DFT results

crystal & space group & method & calculated lowest direct bandgap [eV] \\
\hline
PuHg$_2$CsBr$_8$ & P-1, No. 2 & HSE & 2.82 \\